Compound; Space group; Method; Result
AuMgRhSc; #216; r²SCAN; "unscreened intraband plasma energy 6.75 eV; energy of the lowest plasmon mode 7.00 eV; Q_LSP (−ε′/ε″) at 633 nm 0.81; solar absorptance αs (opaque) 32 %; visible light transmittance of a 10 nm film 47 %; average interband ε₂ between 800 and 2500 nm 20"
Al2GaHf3NiRu2; #38; r²SCAN; "unscreened intraband plasma energy 3.27 eV; minimum unscreened ħω_p over polarizations 2.37 eV; energy of the lowest plasmon mode 17.21 eV; solar absorptance αs (opaque) 44 %; visible light transmittance of a 10 nm film 22 %; spectral width of the indefinite-permittivity range 0.00 eV"
Bi6CaLa; #123; r2SCAN+rVV10; "unscreened intraband plasma energy 6.16 eV; energy of the lowest plasmon mode 13.42 eV; Q_LSP (−ε′/ε″) at 633 nm 0.82; solar absorptance αs (opaque) 28 %; visible light transmittance of a 10 nm film 20 %; spectral width of the indefinite-permittivity range 0.00 eV"
Pd4Sn3Y; #6; r²SCAN; "unscreened intraband plasma energy 4.29 eV; minimum unscreened ħω_p over polarizations 3.67 eV; energy of the lowest plasmon mode 12.76 eV; Q_LSP (−ε′/ε″) at 633 nm 0.49; solar absorptance αs (opaque) 36 %; visible light transmittance of a 10 nm film 31 %"